Simulation summary

GGA-PBEsol run on NaZr2CS2 (P-3m1) finished: electrical resistivity at 300 K = 28.9 μΩ·cm
r2SCAN meta-GGA run on CaRhIn5 (P4/mmm) finished: electrical resistivity at 300 K = 16.0 μΩ·cm